First-principles data

| compound | symmetry | system | method | near-Fermi-level density of states (DOS, window half-width ≈ 0.4 eV) [states/eV per atom] | electron spin polarization in an energy window around E_F [%] | total spin moment m_s of the cell [μ_B] | highest spin magnetic moment among all atomic sites [μ_B] |
|---|---|---|---|---|---|---|---|
| AuMnNiPd | I-4m2 | zinc at the nickel position, site fraction 1/8 | DFT (PBEsol) | 0.809 | 1.09 | 0.330 | 3.748 |